When orthorhombic stannous selenide (Pnma, no. 62) is calculated with DFT-r2SCAN, the E_form is -0.46 eV/atom. In the lab, it shows a formation enthalpy of -21.7 kcal/mol, or -0.471 eV/atom (298 K, hot-zone calorimetry).
We ran DFT-r2SCAN on zinc gallium oxide spinel and found that its E_form is -2.01 eV/atom.
When HTeO₂Cl (P2₁2₁2₁, no. 19) is calculated with r²SCAN+D4, the E_form is -1.02 eV/atom.
We ran DFT-PBEsol on Lu₂NbRu₂Ir (P4/mmm, no. 123) and found that its E_form is -0.55 eV/atom.
When SrZnSi (P6₃/mmc, no. 194) is calculated with DFT-r2SCAN, the E_form is -0.52 eV/atom.
We ran DFT-r2SCAN on ScAuBe (P6̄2m, no. 189) and found that its E_form is -0.50 eV/atom.
We ran DFT-r2SCAN on Mg₂CdP₂ (P3̄m1, no. 164) and found that its E_form is -0.52 eV/atom.
We ran DFT-r2SCAN on Ca2CSb (I4/mmm) and found that its E_form is -0.83 eV/atom.
When Y₅In₂As (Ama2, no. 40) is calculated with DFT-r2SCAN, the E_form is -0.78 eV/atom.
We ran r²SCAN+rVV10 on Cs₂NiAs₂ (Cmcm, no. 63) and found that its E_form is -0.56 eV/atom.
When Ba₂PdO₄ (I4/mmm, no. 139) is calculated with DFT-r2SCAN, the E_form is -1.98 eV/atom.
We ran DFT-r2SCAN on HfAl4C4 (P-3m1) and found that its E_form is -0.41 eV/atom.
When Hg3Sb2O6 (P-31m) is calculated with r²SCAN+rVV10, the E_form is -1.05 eV/atom.
When HfZrNi (Fmmm, no. 69) is calculated with DFT-r2SCAN, the E_form is -0.32 eV/atom.
When GaAl4Sb5O20 (C2/m) is calculated with DFT-r2SCAN, the E_form is -2.20 eV/atom.
We ran r²SCAN+rVV10 on potassium tin trichloride (P2₁/m, no. 11) and found that its E_form is -1.66 eV/atom.
We ran DFT-r2SCAN on Sc₃BeC₄ (Immm, no. 71) and found that its E_form is -0.50 eV/atom.
We ran DFT-r2SCAN on BaHgPb (P6₃/mmc, no. 194) and found that its E_form is -0.64 eV/atom.
We ran DFT-r2SCAN on CaAgP (P6̄2m, no. 189) and found that its E_form is -0.88 eV/atom.
We ran DFT-r2SCAN on CaNb₂S₄ (Pbcm, no. 57) and found that its E_form is -1.66 eV/atom.
When Mg₃Hg₂Cd (Pmma, no. 51) is calculated with DFT-r2SCAN, the E_form is -0.19 eV/atom.
We ran DFT-r2SCAN on SrHg2 (Imma) and found that its E_form is -0.56 eV/atom.
When AlGeS3 (R-3) is calculated with r²SCAN+D4, the E_form is -0.76 eV/atom.
When CaPbTi₂O₆ (Amm2, no. 38) is calculated with r²SCAN+rVV10, the E_form is -3.04 eV/atom.